At the r2SCAN meta-GGA level, Na₂BaSb₄O₈ [P-4] shows a net magnetization of 0.00 μB/atom.